DFT results

formula & system & functional & remark & result \\
\hline
bare Ru(0001) & reaction MoCl5 → MoCl4* + Cl* at a full inhibitor layer of acetylacetone (enol) (bound by Hacac → C5H7O2* + ½ H2; 2.5 per nm²), 1.57 nm² cell, gas at 10 Pa & transition-state theory on optB88-vdW//r2SCAN+rVV10 & not checked against measurements; from a constrained structure, not a true saddle; its electronic state is in doubt; the adsorbed precursor is ionized, so this holds only at about one per cell; the inhibitors move aside, over an unknown barrier; the rate leaves out the wait in a deeper state, so may be far too fast; the top may be a constrained point on the way into the layer; with estimated vibrations & activation energy for reaction out of the adsorbed state from the Arrhenius equation at 400 °C 0.78 eV; base-10 logarithm of the unimolecular rate constant from the adsorbed state in s⁻¹ at 400 °C 6.6 \\
OH-terminated amorphous SiO$_2$ (4.1 OH nm⁻²) & reaction [C2H3O2]* + Mo(C6H6)2 → [C2H3O2]Mo(C6H6)* + C6H6 at a full inhibitor layer of acetic acid (bound by AcOH + OH* → C2H3O2* + H2O; 3.4 per nm²), 1.45 nm² cell, gas at 10 Pa & transition-state theory on HSE06-D3(BJ)//r2SCAN+rVV10 & not checked against measurements; from a constrained structure, not a true saddle; one patch of a glass that a learned potential made; the slab has a lower form; with estimated vibrations & activation energy for reaction out of the adsorbed state from the Arrhenius equation at 250 °C 2.16 eV; base-10 logarithm of the unimolecular rate constant from the adsorbed state in s⁻¹ at 250 °C -8.8 \\